Relaxed structures from a DFT study of these cases:
- a Si dangling bond (backed by two O and one Si) with added O near the interface of SiO2 on Si0.75Ge0.25(110) strained to Si
- a Si dangling bond (backed by two O and one Si) near the interface of SiO2 on Si0.75Ge0.25(110) strained to Si

They can include metastable forms and reference structures, such as a clean host or a free molecule. Learned potentials proposed many of the starting structures, and made any amorphous part.

A periodic cell (Ge24H5O74Si128, charge -1), relaxed in r2SCAN:
231
Lattice="10.8886 0 0 0 11.5491 0 -0.1192 0.8476 31.2664" pbc="T T T"
Si 1.512 4.142 0.523
Si 1.476 0.365 0.638
Si 7.931 2.174 0.609
Si 2.893 6.083 0.626
Si 7.96 6.096 0.721
Si 1.467 7.925 0.674
Si 2.709 9.918 0.706
Si 6.622 0.235 0.835
Si 2.898 2.239 0.755
Si 6.677 4.148 0.849
Si 8.061 9.95 0.822
Si 6.703 8.059 0.895
Si 9.491 2.233 2.444
Si 0.001 0.336 2.527
Si 0.028 4.149 2.454
Si 9.498 6.047 2.519
Ge 0.014 7.977 2.589
Si 9.541 9.955 2.624
Si 4.026 6.06 2.688
Si 3.974 9.934 2.696
Si 5.34 0.272 2.771
Si 4.031 2.202 2.782
Ge 5.398 4.134 2.82
Ge 5.37 8.017 2.82
Si 8.155 2.217 4.458
Si 1.278 4.177 4.491
Si 8.191 6.063 4.525
Si 1.228 0.295 4.558
Si 6.776 0.313 4.607
Ge 2.607 2.219 4.646
Si 2.661 6.064 4.583
Si 1.296 7.965 4.62
Ge 2.635 9.928 4.64
Ge 8.176 9.926 4.6
Si 6.847 4.147 4.667
Si 6.814 7.968 4.681
Si 10.836 0.264 6.516
Ge 9.453 2.188 6.478
Ge 10.857 4.166 6.493
Si 4.069 6.06 6.49
Si 9.488 6.105 6.487
Si 5.45 0.277 6.554
Ge 4.066 2.225 6.591
Si 5.459 4.162 6.557
Si 5.421 7.99 6.57
Si 10.853 7.998 6.557
Si 4.071 9.919 6.563
Si 9.499 9.908 6.58
Ge 8.113 6.077 8.44
Ge 1.329 0.283 8.474
Si 6.778 0.28 8.486
Si 2.689 2.235 8.529
Si 8.112 2.205 8.466
Si 1.319 4.12 8.478
Si 6.762 4.118 8.492
Ge 2.701 6.064 8.458
Si 1.323 8.012 8.483
Si 6.736 8.02 8.518
Si 2.724 9.891 8.5
Si 8.133 9.912 8.497
Si 10.838 0.283 10.437
Si 9.471 2.199 10.395
Si -0.027 4.096 10.409
Ge 5.401 4.139 10.449
Si 4.057 6.097 10.413
Ge 9.529 6.074 10.416
Si 0.004 8.033 10.44
Si 9.497 9.912 10.416
Ge 5.391 11.827 10.44
Si 3.998 2.215 10.461
Si 5.411 7.998 10.459
Si 4.02 9.876 10.467
Si 8.111 2.202 12.324
Si 1.303 4.109 12.349
Ge 2.658 6.073 12.334
Si 2.666 2.195 12.39
Si 6.762 4.106 12.401
Ge 8.119 6.065 12.403
Si 1.293 8.031 12.417
Si 6.724 8.002 12.407
Si 2.694 9.912 12.417
Ge 8.142 9.909 12.388
Si 1.329 11.815 12.353
Si 6.755 11.843 12.399
Si 4.037 2.174 14.301
Ge 9.499 2.223 14.255
Si 5.405 4.078 14.312
Si -0.018 4.156 14.289
Ge 4.072 6.071 14.313
Si 9.516 6.074 14.331
Si 5.403 8.038 14.349
Ge -0.006 11.79 14.334
Si 5.409 11.833 14.329
Si -0.042 7.995 14.369
Si 4.011 9.931 14.392
Si 9.469 9.876 14.377
Si 2.737 2.17 16.246
Si 1.408 4.096 16.153
Si 6.747 4.083 16.224
Si 2.666 6.037 16.223
Ge 8.08 6.048 16.236
Ge 8.216 2.196 16.297
Si 6.688 8.025 16.31
Si 8.078 9.909 16.275
Si 6.761 11.836 16.255
Si 1.305 11.857 16.33
Ge 1.268 7.991 16.398
Si 2.683 9.953 16.383
Si 5.422 4.118 18.15
Si 0.203 4.17 18.121
Si 9.503 5.902 18.128
Si 4.031 6.002 18.097
Si 4.084 2.203 18.18
Si 5.232 7.988 18.205
Si 9.36 9.946 18.236
Si 5.478 11.863 18.22
Si 9.657 2.314 18.251
Si 10.635 7.943 18.317
Si -0.066 11.776 18.278
Si 4.017 10.037 18.36
H 3.184 2.198 19.37
O 8.605 5.453 19.438
O 8.627 2.74 19.465
O 6.35 4.095 19.507
O 1.14 4.29 19.49
O 3.163 5.983 19.487
O 6.491 11.905 19.518
O 6.075 7.698 19.58
O 8.457 10.148 19.596
O 0.859 11.498 19.606
O 3.181 10.315 19.761
Si 7.891 4.098 19.987
Si 2.058 5.272 20.417
Si 7.344 10.922 20.497
Si 0.397 7.815 20.56
Si 1.798 10.598 20.579
O 1.169 6.466 21.034
O 1.212 9.146 20.957
Si 6.149 8.189 21.118
O 6.366 9.792 21.104
O 9.875 7.808 21.314
O 7.974 4.1 21.566
O 2.774 4.448 21.59
O 7.349 7.334 21.747
O 7.99 11.78 21.684
O 4.787 7.912 21.948
O 1.886 11.396 21.958
O 3.038 2.013 22.529
Si 8.797 7.447 22.457
Si 3.476 3.549 22.723
O 5.098 3.618 22.663
Si 8.609 4.449 23.006
O 9.122 5.972 23.06
Si 2.065 0.899 23.173
O 9.88 3.494 23.282
Si 7.736 11.955 23.304
O 6.592 1.568 23.47
O 8.806 8.673 23.487
Si 4.656 8.128 23.56
O 0.728 1.613 23.732
Si 6.129 3.067 23.814
O 9.099 1.019 23.933
O 3.519 9.23 23.89
O 7.395 4.063 24.012
O 7.313 10.596 23.973
Si 10.176 2.176 24.186
O 3.003 3.986 24.218
O 4.118 6.725 24.203
O 6.066 8.526 24.164
O 2.76 11.677 24.413
Si 7.598 8.962 24.614
O 0.991 9.842 24.623
H 0.58 8.977 24.679
Si 2.566 10.124 24.846
O 5.298 3.115 25.213
O 7.894 7.32 25.276
Si 3.856 3.738 25.581
O 10.089 2.651 25.748
Si 3.678 6.646 25.756
O 2.102 7.022 25.896
O 7.883 9.625 26.12
O 9.059 5.054 26.242
O 10.425 7.25 26.186
O 3.972 5.166 26.339
Si 8.886 6.689 26.324
H 7.047 12.094 26.306
O 2.975 9.907 26.408
O 3.086 2.685 26.518
O 4.518 7.751 26.579
Si 9.434 3.614 26.871
O 5.447 10.25 26.907
Si 6.981 10.739 26.851
Si 0.92 7.12 26.989
Si 4.24 9.241 27.162
O 8.118 2.951 27.575
O 8.405 7.054 27.836
O 1.3 1.331 27.861
Si 2.581 2.295 27.979
O 1.03 5.853 27.967
O 1.125 8.387 27.966
O 10.453 3.754 28.14
O 7.456 10.82 28.424
O 9.806 12.047 28.598
O 9.715 9.441 28.725
O 3.723 1.523 28.839
O 2.131 3.627 28.791
Si 0.789 4.533 28.828
O 4.044 8.988 28.76
Si 7.458 3.411 28.974
O 7.374 5.007 29.039
Si 0.468 12.161 29.03
O 5.938 2.873 29.061
Si 7.545 6.599 29.088
O 6.051 7.239 29.142
Si 0.38 9.224 29.104
Si 8.897 10.79 29.094
O 1.088 10.677 29.241
Si 4.844 8.072 29.825
Si 4.805 2.094 29.892
O 8.307 2.913 30.287
O 0.508 4.9 30.388
O 8.395 6.996 30.427
O 0.574 1.388 30.455
O 3.793 7.081 30.588
O 0.466 8.536 30.567
O 8.821 10.868 30.707
O 5.518 0.932 30.767
H 3.543 10.774 30.84
O 4.014 3.074 30.919
O 5.514 9.061 30.917
H 5.563 5.089 31.021

A periodic cell (Ge24H5O74Si128, charge -1), relaxed in HSE06:
231
Lattice="10.8886 0 0 0 11.5491 0 -0.1192 0.8476 31.2664" pbc="T T T"
Si 1.507 4.13 0.54
Si 7.931 2.174 0.643
Si 2.883 6.074 0.644
Si 1.487 0.362 0.668
Si 7.954 6.096 0.733
Si 1.471 7.923 0.673
Si 2.712 9.914 0.73
Si 2.903 2.239 0.782
Si 8.048 9.951 0.827
Si 6.614 0.239 0.856
Si 6.678 4.146 0.87
Si 6.695 8.055 0.904
Si -0.004 0.333 2.541
Si 9.489 2.23 2.468
Si 0.021 4.146 2.466
Si 9.493 6.044 2.528
Ge 0.008 7.976 2.587
Si 9.534 9.954 2.626
Si 4.02 6.056 2.702
Si 3.971 9.932 2.716
Si 5.336 0.269 2.791
Si 4.037 2.201 2.801
Ge 5.399 4.136 2.839
Ge 5.364 8.014 2.833
Si 8.152 2.214 4.471
Si 1.274 4.179 4.497
Si 8.192 6.063 4.532
Si 1.221 0.292 4.568
Si 6.774 0.311 4.619
Si 2.656 6.064 4.591
Si 1.29 7.963 4.622
Ge 8.174 9.925 4.605
Ge 2.6 2.218 4.655
Si 6.851 4.148 4.682
Si 6.814 7.965 4.69
Ge 2.629 9.926 4.655
Si 10.833 0.261 6.523
Ge 9.45 2.186 6.485
Ge 10.854 4.167 6.498
Si 4.068 6.06 6.492
Si 9.487 6.107 6.489
Si 5.449 0.274 6.561
Ge 4.066 2.224 6.595
Si 5.457 4.163 6.562
Si 5.42 7.989 6.575
Si 10.851 7.998 6.558
Si 4.072 9.917 6.572
Si 9.498 9.905 6.583
Ge 8.11 6.079 8.438
Ge 1.331 0.282 8.475
Si 6.778 0.279 8.488
Si 2.687 2.236 8.531
Si 8.108 2.205 8.469
Si 1.319 4.12 8.479
Si 6.76 4.118 8.493
Ge 2.699 6.066 8.457
Si 1.323 8.014 8.48
Si 6.733 8.022 8.52
Si 2.725 9.889 8.503
Si 8.131 9.912 8.496
Si 10.835 0.284 10.434
Si 9.47 2.199 10.391
Si -0.028 4.094 10.405
Ge 5.398 4.14 10.447
Si 4.058 6.101 10.41
Ge 9.532 6.076 10.41
Si 0.004 8.037 10.434
Si 9.496 9.913 10.41
Ge 5.387 11.827 10.438
Si 3.995 2.215 10.459
Si 5.411 8 10.459
Si 4.019 9.873 10.467
Si 8.109 2.203 12.314
Si 1.303 4.109 12.341
Ge 2.655 6.076 12.328
Si 1.33 11.814 12.344
Si 2.662 2.195 12.382
Si 6.763 4.106 12.393
Ge 8.119 6.067 12.394
Si 1.292 8.037 12.408
Si 6.723 8.003 12.403
Si 2.694 9.913 12.412
Ge 8.142 9.91 12.38
Si 6.755 11.845 12.393
Ge 9.503 2.223 14.239
Si 4.037 2.174 14.286
Si 5.402 4.077 14.296
Si -0.017 4.16 14.278
Ge 4.074 6.074 14.302
Si 9.521 6.079 14.317
Si 5.402 8.044 14.342
Ge -0.004 11.789 14.323
Si 5.407 11.834 14.318
Si -0.041 7.998 14.358
Si 4.011 9.934 14.384
Si 9.468 9.875 14.367
Si 1.415 4.096 16.135
Si 2.74 2.172 16.227
Si 6.752 4.084 16.197
Si 2.668 6.039 16.212
Ge 8.077 6.055 16.213
Si 6.757 11.836 16.241
Ge 8.215 2.195 16.277
Si 6.683 8.031 16.304
Si 8.074 9.911 16.259
Si 1.311 11.859 16.316
Ge 1.269 7.994 16.387
Si 2.684 9.957 16.371
Si 5.433 4.117 18.119
Si 0.207 4.174 18.099
Si 9.504 5.901 18.099
Si 4.038 5.996 18.08
Si 4.091 2.208 18.153
Si 9.663 2.318 18.222
Si 5.221 7.993 18.199
Si 9.36 9.955 18.213
Si 5.474 11.865 18.206
Si 10.625 7.947 18.298
Si -0.063 11.783 18.257
Si 4.007 10.044 18.353
H 3.192 2.214 19.342
O 8.641 2.737 19.439
O 8.608 5.445 19.402
O 6.363 4.084 19.47
O 1.133 4.294 19.47
O 3.183 5.945 19.472
O 6.488 11.911 19.499
O 6.056 7.706 19.575
O 8.459 10.166 19.569
O 0.848 11.511 19.594
O 3.16 10.328 19.748
Si 7.9 4.092 19.953
Si 2.06 5.264 20.396
Si 0.395 7.814 20.538
Si 7.346 10.931 20.473
Si 1.778 10.607 20.564
O 1.192 9.154 20.939
O 1.188 6.478 20.994
Si 6.152 8.204 21.107
O 6.367 9.804 21.074
O 9.891 7.793 21.317
O 7.985 4.098 21.53
O 2.75 4.442 21.583
O 7.362 7.362 21.725
O 7.998 11.777 21.663
O 4.803 7.931 21.953
O 1.829 11.379 21.965
O 2.992 2.007 22.499
Si 8.8 7.445 22.451
O 5.072 3.58 22.63
Si 3.453 3.535 22.705
Si 8.591 4.443 22.979
O 9.095 5.965 23.045
Si 2.034 0.901 23.164
O 9.861 3.493 23.274
Si 7.734 11.946 23.281
O 6.582 1.547 23.434
O 8.825 8.668 23.481
Si 4.672 8.146 23.563
O 0.701 1.607 23.735
Si 6.111 3.042 23.776
O 9.086 1.021 23.921
O 3.554 9.273 23.874
O 7.332 10.584 23.945
O 7.366 4.048 23.961
H 0.565 9.478 24.012
Si 10.152 2.184 24.185
O 3.004 3.968 24.205
O 4.107 6.755 24.198
O 6.085 8.523 24.168
O 2.731 11.675 24.395
Si 7.618 8.96 24.613
O 1.049 9.653 24.817
Si 2.593 10.123 24.858
O 5.293 3.079 25.178
O 7.912 7.338 25.281
Si 3.868 3.726 25.561
O 10.059 2.662 25.742
Si 3.682 6.638 25.752
O 2.108 6.958 25.921
O 7.906 9.649 26.102
O 8.973 5.038 26.248
O 10.415 7.168 26.235
O 4.024 5.155 26.3
Si 8.867 6.676 26.343
H 7.012 12.089 26.287
O 3.028 9.942 26.409
O 3.096 2.692 26.515
O 4.511 7.745 26.578
Si 9.423 3.624 26.877
Si 6.999 10.74 26.852
Si 0.926 7.133 26.996
O 5.485 10.211 26.956
Si 4.256 9.228 27.177
O 8.148 2.936 27.627
O 8.36 7.055 27.842
O 1.321 1.349 27.885
O 1.127 8.44 27.919
Si 2.596 2.32 27.982
O 10.482 3.816 28.099
O 1.063 5.932 28.062
O 7.498 10.853 28.409
O 9.838 12.06 28.632
O 9.736 9.46 28.749
O 3.742 1.558 28.84
O 2.145 3.659 28.773
Si 0.807 4.567 28.834
O 4.041 8.96 28.769
Si 7.481 3.407 29.016
O 5.959 2.879 29.104
O 7.397 4.998 29.077
Si 7.534 6.591 29.109
Si 0.407 9.24 29.093
Si 8.921 10.807 29.107
Si 0.499 12.17 29.053
O 6.032 7.204 29.171
O 1.116 10.689 29.257
Si 4.834 8.051 29.843
Si 4.809 2.111 29.914
O 8.322 2.914 30.332
O 0.513 4.864 30.408
O 8.383 7.003 30.442
O 0.607 1.388 30.48
O 0.511 8.535 30.546
O 3.784 7.07 30.613
O 8.802 10.877 30.715
O 5.505 0.945 30.795
O 4.005 3.081 30.935
O 5.509 9.042 30.926
H 3.554 10.779 30.872
H 5.562 5.076 31.044
